Computed values

Task: estimate the r²SCAN result for the (110) surface of CdZnSi2As4 (I-4) (ending in As over ZnSi and, on the other side, ending in CdSiAs2 over As).
Answer: mean surface excess energy per unit area 0.67 J m-2, empty surface state depth below E_C 0.51 eV and isotropic part of the mean tensile surface stress 0.9 N/m

Task: estimate the DD-RSH-CAM result for Cd vacancy in CdIn4P4Se (R3m).
Answer: (-/2-) double acceptor level above the valence band 0.88 eV and (-/2-) double acceptor level below the conduction band 0.46 eV